Calculated properties

Crystal; Symmetry; Theory; Remark; Result; expt.
silver bismuth vanadium oxide (AgBiVO5); No. 2; r²SCAN; -; "AFM–PM transition temperature T_N 11 K; mean-field transition temperature T_MF 159 K; paramagnetic Curie–Weiss temperature -147 K; width of the magnon spectrum 48 meV; maximum magnon propagation speed 28 km s⁻¹; minimum spin-wave velocity 6.1 km s⁻¹"; -
VCl3; P-1; r2SCAN+U+rVV10; -; "AFM–PM transition temperature T_N 17 K; mean-field transition temperature T_MF 65 K; paramagnetic Curie–Weiss temperature 48 K; width of the magnon spectrum 32 meV; maximum magnon propagation speed 2.4 km s⁻¹"; VCl3 (hexagonal, R-3): Curie-Weiss temperature -30.1 K
calcium ruthenium nitride (Ca6RuN5); No. 63; r²SCAN; Some of its fitted couplings may be false, so none of these values can be relied on; "AFM–PM transition temperature T_N 1.7 K; mean-field transition temperature T_MF 2.6 K; paramagnetic Curie–Weiss temperature -0.51 K; width of the magnon spectrum 2.5 meV; maximum magnon propagation speed 0.74 km s⁻¹; minimum spin-wave velocity 0.28 km s⁻¹"; -
Cs2OsCl5F; I4mm; r2SCAN+rVV10; -; "AFM–PM transition temperature T_N 11 K; mean-field transition temperature T_MF 14 K; paramagnetic Curie–Weiss temperature -18 K; width of the magnon spectrum 4.2 meV; maximum magnon propagation speed 3.2 km s⁻¹; minimum spin-wave velocity 2.0 km s⁻¹"; -